Compound & Space group & Method & Density of states within about 0.2 eV of the Fermi level [states/eV per atom] \\
\hline
Ta2Au3 & P4/nmm & vdW-DF2 & 0.789 \\